SrMo$_{2}$O$_{7}$ (Cmme, No. 67) by r2SCAN meta-GGA -> ΔE$_{f}$ -2.45 eV/atom
Ti$_{2}$TaCo$_{6}$Ge$_{3}$ (Immm, No. 71) by r2SCAN meta-GGA -> ΔE$_{f}$ -0.42 eV/atom
Y$_{2}$Zr$_{4}$O$_{11}$ (Cm, No. 8) by DFT (PBE) -> ΔE$_{f}$ -3.49 eV/atom
NiFe$_{2}$VO$_{6}$ (Pc, No. 7) by r2SCAN meta-GGA -> ΔE$_{f}$ -1.85 eV/atom
LiAg$_{2}$NiSbO$_{5}$ (C2/m, No. 12) by r²SCAN+U -> ΔE$_{f}$ -1.28 eV/atom
ZnI$_{3}$Br (I4$_{1}$22, No. 98) by DFT (PBE) -> ΔE$_{f}$ -0.45 eV/atom
Ag$_{3}$FeCl$_{6}$ (R3, No. 146) by r²SCAN+rVV10 -> ΔE$_{f}$ -0.86 eV/atom
NaCaAs (P4/nmm, No. 129) by DFT (PBE) -> ΔE$_{f}$ -0.76 eV/atom
MgPtF$_{6}$ (R$\bar{3}$, No. 148) by r2SCAN meta-GGA -> ΔE$_{f}$ -2.42 eV/atom
BiInS$_{3}$ (Pnma, No. 62) by rev-vdW-DF2 -> ΔE$_{f}$ -0.52 eV/atom
TaOsB (P$\bar{6}$2m, No. 189) by DFT (PBE) -> ΔE$_{f}$ -0.48 eV/atom
KLiMn$_{2}$O$_{4}$ (C2/m, No. 12) by r²SCAN+U+rVV10 -> ΔE$_{f}$ -2.04 eV/atom
CeSi (Pnma, No. 62) by r2SCAN meta-GGA -> ΔE$_{f}$ -0.74 eV/atom
TiVF$_{6}$ (R$\bar{3}$, No. 148) by r²SCAN+rVV10 -> ΔE$_{f}$ -3.53 eV/atom
LuAu$_{4}$ (I4/m, No. 87) by DFT (PBE) -> ΔE$_{f}$ -0.58 eV/atom
BaCu$_{2}$TiSe$_{4}$ (Ama2, No. 40) by HSEsol -> ΔE$_{f}$ -1.23 eV/atom